Computed values

formula	space group	system	functional	remark	result
CsSn7Se8S6	P-3, trigonal	-	r²SCAN+rVV10	-	shear modulus 8 GPa; Young's modulus 21 GPa
GeSi3	P-4m2	-	HSE	-	calculated band gap 0.91 eV
LaHfTaO6	P212121, orthorhombic	-	r²SCAN	-	energy above competing phases 6 meV/atom
Cs2HfSe3	Cmcm	-	r²SCAN+rVV10	-	density 5.18 g/cm³; energy above competing phases -70 meV/atom; cohesive energy 4.35 eV/atom
FeTi6GeO16	Pmmn, orthorhombic	-	r²SCAN+U	-	shear modulus 112 GPa; Young's modulus 287 GPa
Tb3Ni4P4	Immm, orthorhombic	-	r²SCAN	-	formation energy -1.25 eV per atom
La2Zr2O7	Fd-3m	(110) surface	r²SCAN+rVV10	-	surface energy 1.54 J/m²
Lu2BiO2	Amm2, orthorhombic	-	r²SCAN+rVV10	-	volume 19.8 Å³ per atom
BaLa7Zr6N14	R-3	-	r²SCAN	-	magnetic moment 0.00 μB per atom
Pb2TiO4	P42/mbc, tetragonal	-	r²SCAN	-	density 7.69 g/cm³; energy above competing phases 20 meV/atom; cohesive energy 5.25 eV/atom
RhPd2As6(001) slab	Pbca, orthorhombic	-	r²SCAN	on (001), S next to Pd, H to As	barrier to splitting adsorbed H2S in r2SCAN 0.34 eV; transition-state energy for splitting H2S in r2SCAN -0.1 eV; energy of H2S's fragments side by side in r2SCAN -0.29 eV
Sm2Mg2NiCuBi4(01-13) slab	P3m1, trigonal	-	r²SCAN+rVV10	-	surface energy 0.77 J/m²
Li2VB4	R-3m, rhombohedral	-	r²SCAN	-	shear modulus 55 GPa; Young's modulus 134 GPa
Sr4Ni3O10	Pbca, orthorhombic	-	r²SCAN	-	density 5.48 g/cm³; energy above competing phases 24 meV/atom; cohesive energy 4.96 eV/atom
Sr4Ag6HgCd(AsO4)6	P1, triclinic	-	r²SCANh	-	formation energy -1.56 eV per atom
Li2CaO2	P-3m1, trigonal	-	r²SCAN	-	density 2.74 g/cm³; energy above competing phases 26 meV/atom; cohesive energy 4.63 eV/atom
Hg9Cd9Zn2Te4S16	P-4, tetragonal	-	r²SCAN+rVV10	-	density 6.30 g/cm³; energy above competing phases 36 meV/atom; cohesive energy 2.54 eV/atom
TaAsO5	Ama2, orthorhombic	-	DD-r²SCANH with spin-orbit coupling	-	calculated band gap 6.38 eV
Ti2AuC	P4/nmm, tetragonal	-	r²SCAN	-	largest atomic moment 0.27 μB; magnetisation 0.00 T; size of the spin polarisation at Fermi level 0.00 %; lead of parallel spins over the best other order -13 meV per magnetic atom
Ge2TeI2(0001) slab	R-3m, rhombohedral	-	r²SCAN+rVV10	-	surface energy 0.12 J/m²
Si2O3Te	P21, monoclinic	-	r²SCAN+rVV10	-	density 3.50 g/cm³; energy above competing phases 152 meV/atom; cohesive energy 5.61 eV/atom
Ag3Hg	P2/m, monoclinic	-	r²SCAN	-	volume 18.3 Å³ per atom
Ca4Cu3Ga	Pm	-	r²SCAN	-	shear modulus 10 GPa; Young's modulus 27 GPa
NbTeSe	P21/m, monoclinic	-	rev-vdW-DF2	-	formation energy -0.65 eV per atom